| crystal | theory | remark | enthalpy of reaction at 298 K [eV] |
|---|---|---|---|
| the reaction 2 WOCl4(g) + 3 H2(g) → W(s) + WO2Cl2(g) + 6 HCl(g) | ωB97M-V with measured sublimation enthalpies | this method missed its lab check | 0.44 |